{"formula": "low-cristobalite SiO2(101) (single-silanol coverage: 4.9 nm⁻²)", "case": "band of the bend of OH bonded to Si (mixed with the Si-O stretch of OH bonded to Si; motion of the slab's own bonds; the 2nd highest in wavenumber of 3 such; one mode per cell) at the reacting site before the step Hf-O-H* + HfCl4 → Hf-O-HfCl3* + HCl (earlier: HfCl4 binds at O-H and loses Cl as HCl, then H2O replaces the grafted group's Cl with OH, releasing HCl (three times)), supercell cross-section 1.6 nm²", "xc": "r2SCAN+rVV10", "remark": "not checked against measurements", "surface-normal component of the infrared intensity per cell [km/mol]": 5.4}
{"formula": "a-Si3N4 with 4.3 NH2 sites/nm² and 4.3 NH sites/nm²", "case": "band of the rock of NH2 bonded to Si (mixed with the Si-N stretch of NH2 bonded to Si; the lower in wavenumber of 2 such; 3 modes per cell) at the reacting site before the step N-H* + SiMe3(NMe2) → N-SiMe3* + HNMe2, supercell cross-section 1.2 nm²", "xc": "rev-vdW-DF2", "remark": "not checked against measurements; one small patch, and a learned potential made the glass", "surface-normal component of the infrared intensity per cell [km/mol]": 42}